{"formula": "BaYPdS3", "sg": "Cmcm", "xc": "r2SCAN meta-GGA", "V_zz at the Ba nucleus [×10²¹ V/m²]": -2.00, "EFG asymmetry parameter η at the Ba site": 0.43, "magnitude of C_Q(Ba) [MHz]": 11.4, "Ba NQR frequency ν_NQR (highest line) [MHz]": 5.88, "V_zz at the Y nucleus [×10²¹ V/m²]": 1.51, "EFG asymmetry parameter η at the Y site": 0.87}
{"formula": "UNaBrCl4", "sg": "C2/m", "xc": "r2SCAN+U", "V_zz at the Na nucleus [×10²¹ V/m²]": 0.49, "EFG asymmetry parameter η at the Na site": 0.39, "magnitude of C_Q(Na) [MHz]": 1.24, "Na NQR frequency ν_NQR (highest line) [MHz]": 0.633, "V_zz at the Br nucleus [×10²¹ V/m²]": -14.0, "EFG asymmetry parameter η at the Br site": 0.29}
{"formula": "Sr2InGa3", "sg": "Fmmm", "xc": "r2SCAN meta-GGA", "V_zz at the In nucleus [×10²¹ V/m²]": 4.99, "EFG asymmetry parameter η at the In site": 0.01, "magnitude of C_Q(In) [MHz]": 93.2, "In NQR frequency ν_NQR (highest line) [MHz]": 15.5}
{"formula": "Zr6CuZn", "sg": "Pm-3", "xc": "r2SCAN meta-GGA", "V_zz at the Zr nucleus [×10²¹ V/m²]": 13.9, "EFG asymmetry parameter η at the Zr site": 0.10, "magnitude of C_Q(Zr) [MHz]": 59.1, "Zr NQR frequency ν_NQR (highest line) [MHz]": 17.7, "V_zz at the Cu nucleus [×10²¹ V/m²]": 0.00, "V_zz at the Zn nucleus [×10²¹ V/m²]": 0.00}
{"formula": "Cr4WHf", "sg": "F-43m", "xc": "r2SCAN meta-GGA", "V_zz at the Hf nucleus [×10²¹ V/m²]": 0.00, "V_zz at the W nucleus [×10²¹ V/m²]": 0.00, "V_zz at the Cr nucleus [×10²¹ V/m²]": -2.28, "EFG asymmetry parameter η at the Cr site": 0.00, "magnitude of C_Q(Cr) [MHz]": 8.27, "Cr NQR frequency ν_NQR (highest line) [MHz]": 4.14}
{"formula": "ScSnNbO6", "sg": "P42nm", "xc": "r2SCAN meta-GGA", "V_zz at the Nb nucleus [×10²¹ V/m²]": 5.32, "EFG asymmetry parameter η at the Nb site": 0.89, "magnitude of C_Q(Nb) [MHz]": 41.2, "Nb NQR frequency ν_NQR (highest line) [MHz]": 6.40}
{"formula": "C15H26O3S", "sg": "P1", "xc": "r2SCAN+rVV10", "V_zz at the S nucleus [×10²¹ V/m²]": -18.3, "EFG asymmetry parameter η at the S site": 0.55, "magnitude of C_Q(S) [MHz]": 30.7, "S NQR frequency ν_NQR (highest line) [MHz]": 16.1}
{"formula": "InTlK2Se4", "sg": "I-4", "xc": "r2SCAN+rVV10", "V_zz at the Tl nucleus [×10²¹ V/m²]": 21.0, "EFG asymmetry parameter η at the Tl site": 0.00, "V_zz at the In nucleus [×10²¹ V/m²]": 10.8, "EFG asymmetry parameter η at the In site": 0.00, "magnitude of C_Q(In) [MHz]": 202, "In NQR frequency ν_NQR (highest line) [MHz]": 33.7}